Computed values

Compound & Symmetry & Case & Functional & Remark & Net magnetic moment [μB per atom] & lab value \\
\hline
FeTi2Ge2 & P4/mbm & - & r²SCAN & - & 0.42 & - \\
Mn3Al5 & Cmmm & -0.75% equibiaxial strain in (001) & r²SCAN & - & 0.00 & - \\
TaCr2AlC2 & P63/mmc & - & AM05 & - & 0.46 & - \\
FeRhPt & P4/nmm & - & LDA & - & 0.93 & - \\
FeCd2Al3Ga3 & P-62m & - & LDA & - & 0.03 & - \\
TiAu2 & I4/mmm & +0.75% equibiaxial strain in (110) & SOGGA & - & 0.10 & - \\
Ca2CrVO6 & C2/m & on the lattice of Ca2CrTaO6 & r²SCAN & - & 0.30 & - \\
ZrNi7 & P-6m2 & - & GAM & - & 0.24 & - \\
Ta2Fe3Co & R-3m & parallel spins & LDA & - & 0.40 & - \\
Ni3Co3Ga2 & Pmmm & biaxially strained by +3.6% in the (001) plane, cell otherwise fixed & PBEsol & - & 0.63 & - \\
Cu2CrGeSe4 & I-42m & +3% equibiaxial strain in (001) & MS-B86bl & - & 0.50 & - \\
PdCo2PtSn2 & P3m1 & - & r²SCAN & - & 0.50 & - \\
GdBi2O4Cl & P4/mmm & -2% equibiaxial strain in (001) & LDA (VWN) & - & 0.88 & - \\
MnNi5Cu6 & Immm & pressure: 6 GPa & PBEsol & - & 0.39 & - \\
NiAu2 & C2/m & - & HSE06 & - & 0.31 & - \\
PtNi7 & P-6m2 & - & LDA & - & 0.59 & - \\
BaSrMnVO6 & F-43m & - & AM05+SOC & - & 0.21 & - \\
TiV3In2Si2 & P3m1 & - & r2SCAN+D3(BJ) & - & 0.20 & - \\
H4MnO2Cl2 & C2/m & -3% [001] uniaxial strain & HSE06 & not the ground state & 0.56 & - \\
GdAlH6 & R-3m & - & sX-LDA & - & 0.87 & - \\
NiTe2O6F2 & P-3 & - & r2SCAN+rVV10 & - & 0.18 & - \\
Ti5TaCo6 & Cmmm & - & PBEsol & doubtful: two programs disagree under PBEsol & 0.36 & - \\
CrIn & Fd-3m & - & r2SCAN+SOC & - & 0.00 & - \\
Co3GeO4 & I-42m & - & HSE06 & - & 0.92 & - \\
LaCoO3 (lanthanum cobaltite) & P4/mbm & - & r²SCAN & doubtful & 0.00 & LaCoO3 (phase not stated): saturation moment per atom = 0.14 μB (epitaxial film under tensile strain) \\
Pd3Co2In2 & C2/m & -1.5% equibiaxial strain in (100) & MVS & - & 0.54 & - \\
Cu2As2O7 & C2/m & -1.6% uniaxial strain along [001] & PBEsol & - & 0.16 & - \\
Mn3Ir & I4/mmm & - & PBEsol & - & 0.34 & - \\
Ca4CuO5 & I4/m & using the Ca4AgO5 cell parameters & r²SCAN & - & 0.10 & - \\
Fe2CoPdNi4 & P4/mmm & on the lattice of Fe2PtPdNi4 & HSE03 & - & 1.49 & - \\
CaSc2FeSe6 & R-3 & - & PBEsol & - & 0.18 & - \\
V2IrNi2Si4 & P3m1 & -1% [0001] uniaxial strain & vdW-DF-C09 & - & 0.16 & - \\